Simulation summary

r2SCAN+rVV10 gives a single Zn adatom on bare tetragonal W2N(001), of the β-Mo2N type (remark: this method missed its lab check on metal adatoms; the slab's magnetism may be an artefact; the surface is metastable, as it has a lower form) an adatom adsorption energy, E_ads = E(slab+atom) − E(slab) − E(atom) of -2.108 eV.
r2SCAN+rVV10 gives an adsorbed Ag monomer on Pt(111) stretched biaxially by 3% (remark: this method missed its lab check on metal adatoms; the slab's magnetism may be an artefact) an adatom adsorption energy, E_ads = E(slab+atom) − E(slab) − E(atom) of -3.132 eV.